Simulation summary

Calculations on Ti5NbC3N3 (P3m1, no. 156) (-1% uniaxial strain along [1-100]) with GGA-PBE yield a density of states within about 0.4 eV of the Fermi level of 0.332 states/eV per atom, an energy relative to the unstrained cell of 1.453 meV/atom and a uniaxial stress, positive in tension of -4.612 GPa.

Calculations on Pb6O (P-31c) with TPSS yield a density of states within about 0.4 eV of the Fermi level of 0.453 states/eV per atom.

Calculations on PtAg6CuAl8 (Pmmm, no. 47) with GGA-PBE yield a density of states within about 0.4 eV of the Fermi level of 0.335 states/eV per atom.

Calculations on MnFeIn4O8 (F-43m, no. 216) (+1% biaxial strain in the (001) plane) with GGA-PBEsol (remark: not the ground state; doubtful) yield a density of states within about 0.4 eV of the Fermi level of 0.233 states/eV per atom and a spin polarisation near the Fermi level of -90.20 %.

With MS2, we obtain for NbW2MoSe8 (Pmm2, no. 25) (-2.4% uniaxial strain along [001]) (remark: doubtful: the average over energy may be far from the value at the Fermi level itself, and can even change the other way) a density of states within about 0.4 eV of the Fermi level of 0.266 states/eV per atom.

Calculations on Hf3Co4Ni2Si6 (F222, no. 22) (+1% biaxial strain in the (001) plane, other dimensions held) with revTPSS yield a density of states within about 0.4 eV of the Fermi level of 0.625 states/eV per atom.

Calculations on Pb8Sb4OH2 (I4/mmm, no. 139) (on the lattice of Ba8Sb4OH2) with GGA-PBEsol yield a density of states within about 0.4 eV of the Fermi level of 0.435 states/eV per atom.

Calculations on W3VS8 (P-6m2, no. 187) (-0.75% biaxial strain in the (0001) plane) with PBE+D3(BJ) yield a density of states within about 0.4 eV of the Fermi level of 0.163 states/eV per atom, a spin polarisation near the Fermi level of -20.05 %, a largest spin moment on one atom of 0.700 μB, an energy relative to the unstrained cell of 1.880 meV/atom and a mean in-plane stress, positive in tension of -2.196 GPa.

Calculations on Ru7B3 (P63mc, no. 186) (-2% biaxial strain in the (10-10) plane) with r²SCAN yield a density of states within about 0.4 eV of the Fermi level of 0.789 states/eV per atom, an energy relative to the unstrained cell of 14.64 meV/atom and a mean in-plane stress, positive in tension of -10.35 GPa.

Calculations on Sn3Sb4 (Fd-3m, no. 227) (at 3 GPa) with GGA-PBE yield a density of states within about 0.4 eV of the Fermi level of 0.630 states/eV per atom.

Calculations on WMoSe2Te2 (Pm, no. 6) with TPSS yield a density of states within about 0.4 eV of the Fermi level of 0.298 states/eV per atom.

With LAK, we obtain for CoCdO3 (Pnma) a density of states within about 0.4 eV of the Fermi level of 0.413 states/eV per atom and a largest spin moment on one atom of 2.373 μB.